Calculated properties

compound; symmetry; system; functional; lattice thermal conductivity in its best direction at 300 K by the Boltzmann equation in r2SCAN [W/(m K)]; mean lattice thermal conductivity with one isotope of each element at 300 K by the Boltzmann equation in r2SCAN [W/(m K)]; share of the heat-carrying phonons' scattering that is by four-phonon collisions at 300 K by the Boltzmann equation in r2SCAN [%]; free path beyond which half of the heat is carried at 300 K by the Boltzmann equation in r2SCAN [nm]; lattice thermal conductivity along a at 300 K by the Boltzmann equation in r2SCAN [W/(m K)]; lattice thermal conductivity along b at 300 K by the Boltzmann equation in r2SCAN [W/(m K)]
Sc₂HfS₅; C2/m; temperature: 300; r2SCAN+rVV10; 9.62; 6.34; 6.0; 56.1; 3.42; 9.62